DFT results

Task: estimate the PBE0-D3(BJ)//ωB97X-D3(BJ) result for the gas-phase ligand exchange TaCl5 + Zn(C2H5)2 → Ta(C2H5)Cl4 + Zn(C2H5)Cl (remark: not checked against measurements).
Answer: reaction enthalpy at 298 K -43.2 kJ/mol

Q: What does r2SCAN-D4//ωB97X-D3(BJ) give for the gas-phase protolysis SiCl(CH3)3 + HCl → SiCl2(CH3)2 + CH4?
A: The reaction enthalpy at 298 K is -103.5 kJ/mol.

Q: What does r2SCAN-D4//PBE0-D3(BJ) give for the gas-phase reaction TaF4(NiPr2) → TaHF4 + iPrN=CMe2 (remark: not checked against measurements)?
A: The reaction enthalpy at 298 K is 194.8 kJ/mol.

Task: estimate the rev-vdW-DF2//PBE0-D3(BJ) result for the gas-phase reaction Al(N(CH3)2)2(EtCp) → Al(cyclo[C(CHCH3)CHCHCHCH])(N(CH3)2) + HN(CH3)2 (remark: not checked against measurements).
Answer: reaction enthalpy at 298 K 208.4 kJ/mol

Task: estimate the ωB97M-V//PBE0-D3(BJ) result for the gas-phase reaction Al(CH3CH(CH2)CH3)2(dmap) → Al(CH3CH(CH2)CH3)(dmap) + CH3CH(CH2)CH3 (dmap: 1-dimethylamino-2-propoxide) (remark: not checked against measurements).
Answer: reaction enthalpy at 298 K 362.6 kJ/mol

Task: estimate the PBE0-D3(BJ) result for the gas-phase reaction TaI5 + H2O → TaI4(OH) + HI (remark: not checked against measurements).
Answer: reaction enthalpy at 298 K -2.4 kJ/mol and reaction entropy at 298 K and 1 bar 17 J/(mol K)

Task: estimate the CCSD(T)//PBE0-D3(BJ) result for the gas-phase reaction Al(CH3CH(CH2)CH3)2F → AlF + CH3CH(CH3)CH2CH2CH(CH3)CH3 (remark: not checked against measurements).
Answer: reaction enthalpy at 298 K 75.3 kJ/mol

Task: estimate the ωB97M(2)//PBE0-D3(BJ) result for the gas-phase reaction CH2CHCCH → CHCHCCH + H (remark: not checked against measurements).
Answer: reaction enthalpy at 298 K 475.7 kJ/mol

Task: estimate the PBE0-D3(BJ) result for the gas-phase reaction ZrI4 + H2O → ZrI3(OH) + HI (remark: not checked against measurements).
Answer: reaction enthalpy at 298 K 10.3 kJ/mol and reaction entropy at 298 K and 1 bar 25 J/(mol K)

Task: estimate the CCSD(T)//PBE0-D3(BJ) result for the gas-phase reaction B(NHtBu)3 → B(NH2)(NHtBu)2 + Me2C=CH2 (remark: not checked against measurements).
Answer: reaction enthalpy at 298 K 57.0 kJ/mol

Task: estimate the CCSD(T)//PBE0-D3(BJ) result for the gas-phase reaction In(OtBu)3 + H2S → In(OtBu)2(SH) + tBuOH (remark: not checked against measurements).
Answer: reaction enthalpy at 298 K -48.6 kJ/mol

Task: estimate the r2SCAN-D4//ωB97X-D3(BJ) result for the gas-phase oxidative addition Pt(CH3)2(CO) + H2 → PtH2(CH3)2(CO) (remark: the same calculation in ωB97M-V missed its lab check on transition metals' reaction enthalpies; a species has a lower, rearranged form; strong spin-orbit coupling is left out; a species is a high-lying triplet, not what would really form).
Answer: reaction enthalpy at 298 K 156.0 kJ/mol

Task: estimate the r2SCAN-D4//PBE0-D3(BJ) result for the gas-phase reaction Zr(CH3)2Cp2 → Zr(CH3)Cp2 + CH3 (remark: not checked against measurements).
Answer: reaction enthalpy at 298 K 241.7 kJ/mol

Q: What does ωB97M(2)//PBE0-D3(BJ) give for the gas-phase reaction CF3C(O)CCOH → OHCCCO + CF3 (remark: not checked against measurements)?
A: The reaction enthalpy at 298 K is 311.2 kJ/mol.

Task: estimate the ωB97M-V//PBE0-D3(BJ) result for the gas-phase reaction TiCp(OMe)3 + NH3 → TiCp(NH2)(OMe)2 + MeOH (remark: not checked against measurements).
Answer: reaction enthalpy at 298 K 61.1 kJ/mol, Gibbs energy of reaction at 298 K and 1 bar 57 kJ/mol, Gibbs energy of reaction at 500 K and 1 bar 52 kJ/mol and Gibbs energy of reaction at 700 K and 1 bar 47 kJ/mol

Q: What does CCSD(T)//ωB97X-D3(BJ) give for the reaction of Al(C2H5)3 with Si2H6 to form Al(C2H5)2(SiH3) and SiH3CH2CH3 in the gas phase (remark: not checked against measurements)?
A: The reaction enthalpy at 298 K is -8.6 kJ/mol.

Task: estimate the ωB97M-V//ωB97X-D3(BJ) result for the gas-phase reaction MoCl5 + Si(OH)(NH2)3 → Mo(OSi(NH2)3)Cl4 + HCl (second reactant: a molecular model of a silanol on nitride; surface modeled: silicon nitride) (remark: not checked against measurements).
Answer: reaction enthalpy at 298 K -72.5 kJ/mol, Gibbs energy of reaction at 100 °C and 1 bar -64.0 kJ/mol, Gibbs energy of reaction at 200 °C and 1 bar -60.5 kJ/mol, Gibbs energy of reaction at 300 °C and 1 bar -56.8 kJ/mol and Gibbs energy of reaction at 400 °C and 1 bar -53.1 kJ/mol

Task: estimate the r2SCAN-D4//ωB97X-D3(BJ) result for the protolysis reaction WCl6(g) + CH3CH(CH3)OH(g) → W(CH3CH(CH3)O)Cl5(g) + HCl(g) (remark: the same calculation in ωB97M-V missed its lab check on transition metals' reaction enthalpies).
Answer: reaction enthalpy at 298 K -64.3 kJ/mol

Q: What does ωB97M-V//PBE0-D3(BJ) give for the gas-phase reaction cyclo[C(CH3)CH2CH2CHCHCH] → cyclo[C(CH2)CH2CHCHCHCH] + H2 (remark: not checked against measurements)?
A: The reaction enthalpy at 298 K is 122.2 kJ/mol.

Q: What does ωB97M-V//PBE0-D3(BJ) give for the gas-phase reaction RhI3 → RhI2 + I (remark: not checked against measurements; unsure, as CCSD(T) disagrees; a ground state's spin is unsure)?
A: The reaction enthalpy at 298 K is 144.5 kJ/mol.

Task: estimate the CCSD(T)//PBE0-D3(BJ) result for the gas-phase reaction Cd(OtBu)2 → Cd(OH)(OtBu) + Me2C=CH2 (remark: not checked against measurements).
Answer: reaction enthalpy at 298 K 63.7 kJ/mol

Task: estimate the PW6B95-D3(BJ)//ωB97X-D3(BJ) result for the reaction of NbF5 with HCl to form NbClF4 and HF in the gas phase (remark: the same calculation in ωB97M-V missed its lab check on transition metals' reaction enthalpies).
Answer: reaction enthalpy at 298 K 26.0 kJ/mol

Q: What does PBE0-D3(BJ)//ωB97X-D3(BJ) give for the gas-phase ligand-exchange reaction Al(CH3)3 + Si2H6 → AlH(CH3)2 + CH3SiH2SiH3 (remark: not checked against measurements)?
A: The reaction enthalpy at 298 K is 3.9 kJ/mol.

Task: estimate the r2SCAN-D4//ωB97X-D3(BJ) result for the gas-phase ligand-exchange reaction HfCl4 + AlI3 → HfCl3I + AlClI2 (remark: not checked against measurements).
Answer: reaction enthalpy at 298 K 5.9 kJ/mol